DFT results

TaVSb2O10 [Cm] by PBE0 (remark: doubtful: it includes the strain energy of another functional's geometry) -> mixing energy relative to TaSbO5 and VSbO5 in the Pm structure -5.600 meV atom⁻¹